Calculated properties

Compound	System	Functional	Remark	Energy released per atom when isolated adatoms aggregate into the cluster (positive if exothermic) [eV]	Energy cost of splitting off one atom as an isolated adatom [eV]	Reaction energy for dissociation into adsorbed fragments of 3 and 2 atoms [eV]
a 5-atom Pd cluster on a free monolayer of MoS2, with one top S in 16 missing	lowest form found, unreacted with the surface	PBEsol	the same calculation in r2SCAN+rVV10 missed its lab check; each separated part has a vacancy of its own; the flat form isn't level	-1.16	-1.32	-0.82